Compound	System	Method	Remark	Result
(101)-oriented alpha-cristobalite SiO<sub>2</sub> with a silanol number of 4.9 OH/nm2 (all single silanols)	reaction O-In(NMe2)2* + H2O → O-In(NMe2)(OH)* + HNMe2 (co-reactant's ligand exchange; following O-H* + In(NMe2)3 → O-In(NMe2)2* + HNMe2; the grafted In is bonded to one O and one OH of the surface), 1.63 nm² surface cell	r²SCAN+rVV10	the starting surface has a lower form; so low a frequency is only rough	saddle-point imaginary-mode frequency (lower bound) 74 cm^-1
bare wurtzite ZnO(10-10)	reaction AlCl3 → AlCl2* + Cl* (dissociative adsorption), 1.34 nm² cell	r²SCAN+rVV10	so low a frequency is only rough	saddle-point imaginary-mode frequency (lower bound) 62 cm^-1
adsorbate-free β-Ga<sub>2</sub>O<sub>3</sub>(010)	etch step *GaF + HF(g) → *GaF-F + H (on 1 O), where F is shared with Ga (HF splitting its H-F bond; once the site has reacted with 1 HF), 1.37 nm² supercell	r²SCAN+rVV10	the molecule first splits at other atoms; the saddle covers only a later part of the step; the surface is metastable, as it has a lower form; so low a frequency is only rough	lower-bound value of the transition structure's imaginary frequency 72 cm^-1
Si(110) with a monolayer of F (one on each outermost Si atom)	etch step (*Si)(*SiF)2SiF + F2(g) → (*Si)(*SiF)SiF2 + *SiF2 (F2 breaking the Si-Si chain bond), 1.25 nm² supercell	r²SCAN+rVV10	so low a frequency is only rough	lower-bound value of the transition structure's imaginary frequency 145 cm^-1